Computed values

1. bare W(110), reaction AlMe2(OiPr) → AlC4H10O* + CH3* (AlMe2(OiPr) = isopropoxodimethylaluminium) at a full inhibitor layer of butanethiol (bound by BuSH → C4H9S* + ½ H2; 6.1 per nm²), 1.48 nm² cell, gas at 10 Pa: transition-state theory on optB88-vdW//r²SCAN+rVV10 (remark: not checked against measurements; from a constrained structure, not a true saddle; the final products' energy is unknown; the inhibitors move aside, over an unknown barrier; the top may be a constrained point on the way into the layer; with estimated vibrations) log10(net TOF / s⁻¹) at 150 °C, without competing reactions -43.1, log10(net TOF / s⁻¹) at 250 °C, without competing reactions -35.5, log10(net TOF / s⁻¹) at 350 °C, without competing reactions -30.2
2. (110) face of molybdenum with a half monolayer of atomic oxygen adsorbed in threefold hollow positions (2×1 periodicity), reaction Hf(NMe2)4 → HfC6H18N3* + C2H6N* (Hf(NMe2)4 = tetrakis(dimethylamido)hafnium) at a full inhibitor layer of (dimethylamino)trimethylsilane (bound by SiMe3(NMe2) → SiC3H9* + C2H6N*; 1.1 per nm²), surface cell area 1.82 nm²: optB88-vdW//r²SCAN+rVV10 (remark: not checked against measurements; the inhibitors move aside, over an unknown barrier) ΔE_rxn (separated reactants → adsorbed products) -1.50 eV
3. pristine Cu(111), RuO4 adsorbed on a full inhibitor layer of thiophene (bound by thiophene → C4H3S* + ½ H2; 4.7 per nm²), surface cell area 1.48 nm²: transition-state theory on rev-vdW-DF2//r²SCAN+rVV10 (remark: not checked against measurements; it binds more strongly between the inhibitors; the adsorbed precursor is ionized, so this holds only at about one per cell; with estimated vibrations) Arrhenius desorption activation energy of the intact molecule at 250 °C 0.72 eV, log10 k_des (k_des in s⁻¹) for desorption of the intact molecule at 150 °C 6.8, log10 k_des (k_des in s⁻¹) for desorption of the intact molecule at 250 °C 8.4, log10 k_des (k_des in s⁻¹) for desorption of the intact molecule at 350 °C 9.5
4. bare TiN(100), reaction Ru(tmm)(CO)3 → Ru(tmm)(CO)2* + CO* (Ru(tmm)(CO)3 = tricarbonyl(trimethylenemethane)ruthenium) at a full inhibitor layer of imidazole (bound by imidazole → C3H3N2* + ½ H2; 3.9 per nm²), 1.78 nm² cell, gas at 10 Pa: transition-state theory on optB88-vdW//r²SCAN+rVV10 (remark: not checked against measurements; from a constrained structure, not a true saddle; other bonds change too; the inhibitors move aside, over an unknown barrier; the product can fall back, so it assumes a further step that takes 1 s; with estimated vibrations) log10(net TOF / s⁻¹) at 150 °C, without competing reactions -22.7, log10(net TOF / s⁻¹) at 250 °C, without competing reactions -20.9, log10(net TOF / s⁻¹) at 350 °C, without competing reactions -19.7
5. amorphous HfO2 with 6.7 OH per nm², reaction C7H5O2* + H* → PhCOOH at a full inhibitor layer of benzoic acid (bound by PhCOOH + OH* → C7H5O2* + H2O; 5.0 per nm²), 1.19 nm² cell: transition-state theory on rev-vdW-DF2//r²SCAN+rVV10 (remark: r2SCAN+rVV10 missed its lab check on layers' densities and losses; one patch of a glass that a learned potential made) Arrhenius activation energy for the forward reaction (250 °C) 0.70 eV, base-10 logarithm of the forward rate constant in s⁻¹ at 250 °C 6.9, log10(k_rev/s⁻¹) at 250 °C 11.9, activation energy from the local Arrhenius slope for gaseous product desorption at 250 °C 0.79 eV, log10 of the desorption rate constant of the gaseous product in s⁻¹ at 250 °C 11.5
6. amorphous SiO2 with 4.1×10¹⁴ OH/cm², reaction O-H* + Si(NCO)4 → O-Si(NCO)3* + HNCO at a full inhibitor layer of (dimethylamino)trimethylsilane (bound by SiMe3(NMe2) + H* → SiC3H9* + C2H7N; 2.8 per nm²), surface cell area 1.45 nm², p = 10 Pa: transition-state theory on r²SCAN+rVV10 (remark: not checked against measurements; one patch of a glass that a learned potential made; the slab has a lower form; with estimated vibrations) log10(net TOF / s⁻¹) at 150 °C, without competing reactions -25.5, log10(net TOF / s⁻¹) at 250 °C, without competing reactions -21.4, log10(net TOF / s⁻¹) at 350 °C, without competing reactions -18.5
7. amorphous MoO3 with 4.1 OH per nm² (a model of molybdenum's native oxide), carrying the product of Ru(dmbd)(CO)3 → Ru(dmbd)(CO)2* + CO, reaction Ru(dmbd)(CO)2* + H2 → Ru(dmbd)(CO)2(H2) (which leaves the surface), surface cell area 1.46 nm², p = 10 Pa: transition-state theory on optB88-vdW//r²SCAN+rVV10 (remark: not checked against measurements; a structure isn't fully relaxed; its electronic state is in doubt; one patch of a glass that a learned potential made; the precursor's own reaction is doubtful) activation energy from the local Arrhenius slope for gaseous product desorption at 250 °C 1.06 eV, log10 of the desorption rate constant of the gaseous product in s⁻¹ at 250 °C 6.3
8. (0001)-oriented 4H-SiC whose topmost Si atoms each carry one OH, reaction O-H* + Hf(NEtMe)4 → O-Hf(NEtMe)3* + HNEtMe (Hf(NEtMe)4 = tetrakis(ethylmethylamido)hafnium), surface cell area 1.80 nm², p = 10 Pa: transition-state theory on r²SCAN+rVV10 (remark: this method missed its lab check on sticking probabilities; on the hexagonally stacked one of this polytype's two terraces) Arrhenius activation energy of the surface reaction starting from the adsorbed state at 250 °C 0.10 eV, log10 of the forward prefactor in s⁻¹ at 250 °C, with the adsorbed state as the initial state 12.4, log10 k_fwd (k_fwd in s⁻¹, adsorbed reactant) at 250 °C 11.5, log10(k_rev/s⁻¹) at 250 °C 9.6, log10 of the reactive sticking probability at 250 °C -1.5
9. disordered RuO2 layer on Ru(0001), with 3.8 OH per nm² (a model of ruthenium's native oxide), reaction Hf(NEtMe)4 → C12H31HfN4* + H* (by C-H scission; Hf(NEtMe)4 = tetrakis(ethylmethylamido)hafnium), 1.57 nm² cell: RPBE//r²SCAN+rVV10 (remark: r2SCAN+rVV10 missed its lab check on barriers; a lower, reacted state exists; a structure isn't fully relaxed; includes a change of the surface's moments; includes a rearrangement of the surface; its electronic state is in doubt; one patch of a glass that a learned potential made) activation energy Ea referenced to the adsorbed state 0.11 eV
10. amorphous Al2O3 with 7.2×10¹⁴ OH/cm², MoCl5 adsorbed on a full inhibitor layer of isopropanol (bound by iPrOH + OH* → C3H7O* + H2O; 3.6 per nm²), surface cell area 1.11 nm²: r²SCAN+rVV10 (remark: not checked against measurements; one patch of a glass that a learned potential made; the slab has a lower form) molecular adsorption energy (negative if bound) -0.42 eV
11. hydroxyl-covered hexagonal La2O3(0001) (OH coverage 10.0 nm⁻²), MoO2Cl2 adsorbed, surface cell area 1.20 nm², p = 10 Pa: transition-state theory on HSE06-D3(BJ)//r²SCAN+rVV10 (remark: not checked against measurements; includes a surface proton's move; the slab has a lower form; the surface has many forms, and lower ones may exist) common logarithm of the fraction of sites occupied by the intact molecule at equilibrium at 250 °C, disregarding reactions 0.0
12. clean (110) surface of NiAl, reaction [C4H9S]* + MoO2Cl2 → Cl* + [C4H9S]MoO2Cl at a full inhibitor layer of butanethiol (bound by BuSH → C4H9S* + ½ H2; 6.5 per nm²), less one molecule per cell,, surface cell area 0.92 nm², p = 10 Pa: transition-state theory on rev-vdW-DF2//r²SCAN+rVV10 (remark: not checked against measurements; from a constrained structure, not a true saddle; the adsorbed precursor is ionized, so this holds only at about one per cell; the products lie above the transition state; the reference layer relaxed to a lower form; the top may be a constrained point on the way into the layer; with estimated vibrations) Arrhenius activation energy of the surface reaction starting from the adsorbed state at 400 °C 0.30 eV, log10 k_fwd (k_fwd in s⁻¹, adsorbed reactant) at 400 °C 9.3
13. β-Si3N4(0001) with 6.0 OH and 6.0 NH per nm², carrying the product of O-H* + Ru(EtCp)(NC4H4) → O-Ru(EtCp)* + pyrrole, reaction Ru(EtCp)* + H2 → RuH* + EtCpH, surface cell area 1.50 nm², p = 10 Pa: transition-state theory on r²SCAN+rVV10 (remark: not checked against measurements; a spin crossing wasn't calculated; other bonds change too; the saddle may be that of another motion; the slab has a lower form; with estimated vibrations) log10(net TOF / s⁻¹) at 150 °C, without competing reactions -41.0, log10(net TOF / s⁻¹) at 250 °C, without competing reactions -32.6, log10(net TOF / s⁻¹) at 350 °C, without competing reactions -27.0, log10(net TOF / s⁻¹) at 450 °C, without competing reactions -22.9
14. dimerized (100) face of Si0.5Ge0.5 (2×1 reconstruction, every dimer atom singly H-terminated), reaction Si-H* + SiCl4 → Si-Cl* + SiHCl3, surface cell area 1.22 nm², p = 10 Pa: transition-state theory on rev-vdW-DF2//r²SCAN+rVV10 (remark: this method missed its lab check on sticking probabilities; one random arrangement of the alloy; with estimated vibrations) log10(net TOF / s⁻¹) at 150 °C, without competing reactions -14.4, log10(net TOF / s⁻¹) at 250 °C, without competing reactions -11.6, log10(net TOF / s⁻¹) at 350 °C, without competing reactions -9.6, log10(net TOF / s⁻¹) at 450 °C, without competing reactions -8.2
15. m-ZrO2(-111) hydroxylated with 4.5 bridging OH nm⁻², reaction Ru(acac)2(CO)2 → Ru(acac)2(CO)* + CO (Ru(acac)2(CO)2 = bis(acetylacetonato)dicarbonylruthenium), surface cell area 1.33 nm²: r²SCAN+rVV10 (remark: not checked against measurements) ΔE_rxn (separated reactants → adsorbed products) -0.74 eV, reaction energy including product desorption, relative to the separated reactants -0.14 eV, reaction energy from the separated reactants to the separated products, with the surface annealed -0.37 eV, by-product desorption energy 0.60 eV
16. pristine Si–Co–Si trilayer-terminated CoSi2(111), reaction Hf(NMe2)4 → C8H23HfN4* + H* (by C-H scission; Hf(NMe2)4 = tetrakis(dimethylamido)hafnium) at a full inhibitor layer of aniline (bound by aniline → C6H6N* + H*; 3.6 per nm²), less one molecule per cell,, surface cell area 1.10 nm²: r²SCAN+rVV10 (remark: an unconfirmed saddle) C–H distance between the reacting atoms in the transition state 1.55 Å, H–Si distance between the reacting atoms in the transition state 2.50 Å, C–Si distance between the reacting atoms in the transition state 3.08 Å
17. pristine Co(0001), reaction Ru(cymene)(chd) → Ru(cymene)* + chd* (Ru(cymene)(chd) = (1,3-cyclohexadiene)(p-cymene)ruthenium), surface cell area 1.47 nm²: rev-vdW-DF2//r²SCAN+rVV10 (remark: r2SCAN+rVV10 missed its lab check on barriers) energy of the transition state with respect to the separated reactants -0.16 eV
18. wurtzite CoO(0001) with 5.7 bridging OH per nm² (a model of cobalt's native oxide), reaction Ru(tmm)(CO)3 → Ru(tmm)(CO)2* + CO (Ru(tmm)(CO)3 = tricarbonyl(trimethylenemethane)ruthenium) at a full inhibitor layer of 3-hexyne (bound by hexyne + H* → C6H11*; 2.8 per nm²), 1.40 nm² cell: optB88-vdW//r²SCAN+rVV10 (remark: not checked against measurements; from a constrained structure, not a true saddle; this method nearly closes the oxide's gap) energy of the transition state with respect to the separated reactants 3.57 eV, activation energy Ea referenced to the adsorbed state 4.09 eV, shift of the transition-state energy by the inhibitor, inhibited less uninhibited surface, each at its best site 2.95 eV
19. pristine Ru(0001), reaction Ru(tmm)(CO)3 → Ru(tmm)(CO)2* + CO* (Ru(tmm)(CO)3 = tricarbonyl(trimethylenemethane)ruthenium) at a full inhibitor layer of FC6H4NH2 (bound by FC6H4NH2 → C6H5NF* + ½ H2; 2.5 per nm²), surface cell area 1.57 nm²: optB88-vdW//r²SCAN+rVV10 (remark: not checked against measurements; the inhibitors move aside, over an unknown barrier) ΔE_rxn (separated reactants → adsorbed products) -1.10 eV
20. amorphous WO3 with 4.1 OH/nm² (model of the native oxide on W), reaction O-[C5H13O2Si]* + HfCl4 → O-HfCl3* + [C5H13O2Si]Cl at a full inhibitor layer of trimethoxy(propyl)silane (bound by Si(nPr)(OMe)3 + H* → SiC5H13O2* + CH4O; 2.0 per nm²), less one molecule per cell,, surface cell area 1.46 nm², p = 10 Pa: transition-state theory on HSE06-D3(BJ)//r²SCAN+rVV10 (remark: not checked against measurements; a higher saddle may lie on the way; an unconfirmed saddle; one patch of a glass that a learned potential made; with estimated vibrations) log10 k_fwd (k_fwd in s⁻¹, adsorbed reactant) at 250 °C -10.9
21. a-TiO2 surface (4.1 OH·nm⁻²) after conversion of Mo(C6H6)2 to Mo(C6H6)* with C6H6 evolution, H2 adsorbed, surface cell area 1.46 nm², p = 10 Pa: transition-state theory on optB88-vdW//r²SCAN+rVV10 (remark: not checked against measurements; one patch of a glass that a learned potential made; the precursor's own reaction is doubtful) common logarithm of the fraction of sites occupied by the intact molecule at equilibrium at 250 °C, disregarding reactions -6.0
22. dimerized Ge(100)-(2×1) surface saturated with one H atom per dimer atom, reaction Ge-H* + MoOCl4 → Ge-(MoOCl4·H)*, surface cell area 1.28 nm²: rev-vdW-DF2//r²SCAN+rVV10 (remark: not checked against measurements) ΔE_rxn (separated reactants → adsorbed products) -0.12 eV
23. amorphous InGaZnO4 with 6.9 OH per nm², reaction O-H* + Ru(PhEt)(Et-chd) → O-Ru(Et-chd)(PhEt·H)* (Ru(PhEt)(Et-chd) = (1-ethyl-1,4-cyclohexadiene)(ethylbenzene)ruthenium), 1.16 nm² cell, gas at 10 Pa: transition-state theory on optB88-vdW//r²SCAN+rVV10 (remark: r2SCAN+rVV10 missed its lab check on sticking probabilities; a higher saddle may lie on the way; a lower path may exist; an unconfirmed saddle; crowded by its periodic images; from a constrained structure, not a true saddle; one patch of a glass that a learned potential made; the slab has a lower form; with estimated vibrations) log10 k_fwd (k_fwd in s⁻¹, adsorbed reactant) at 250 °C 1.2
24. bare C54-TiSi2(001), H2O adsorbed on a full inhibitor layer of butylphosphonic acid (bound by BuPO3H2 → PC4H10O3* + H*; 3.8 per nm²), 1.57 nm² cell: RPBE//r²SCAN+rVV10 (remark: r2SCAN+rVV10 missed its lab check on layers' densities and losses; includes a rearrangement of the surface; the slab has a lower form) molecular adsorption energy (negative if bound) 0.20 eV
25. bare TaN(100) (cubic, distorted), tetrakis(ethylmethylamido)hafnium adsorbed, surface cell area 1.54 nm², p = 10 Pa: transition-state theory on optB88-vdW//r²SCAN+rVV10 (remark: not checked against measurements; a structure isn't fully relaxed; its electronic state is in doubt; the ideal slab's distortion is peculiar to this cell) common logarithm of the fraction of sites occupied by the intact molecule at equilibrium at 250 °C, disregarding reactions 0.0
26. amorphous Si2N2O with surface coverages of 1.7 nm⁻² for NH2, 3.4 nm⁻² for OH and 3.4 nm⁻² for NH, reaction N-H* + Hf(NMe2)4 → N-Hf(NMe2)3* + HNMe2 (Hf(NMe2)4 = tetrakis(dimethylamido)hafnium) at a full inhibitor layer of (dimethylamino)trimethylsilane (bound by SiMe3(NMe2) + H* → SiC3H9* + C2H7N; 2.5 per nm²), less one molecule per cell,, surface cell area 1.18 nm²: r²SCAN+rVV10 (remark: one patch of a glass that a learned potential made; the slab has a lower form) qB(reacting H, TS) from Bader charge analysis 0.49 e, qB(reacting Hf, TS) from Bader charge analysis 2.45 e